Computed values

Task: estimate the GGA-PBEsol result for a (0 0 1) slab of BiAsS$_{3}$ in Pnma (13.0-Å-thick slab).
Answer: surface energy 0.17 J/m^2

Task: estimate the r²SCAN result for a (0 1 0) slab of MgTiAu$_{4}$ intermetallic in Cmmm (17.2-Å-thick slab).
Answer: surface energy 1.60 J/m^2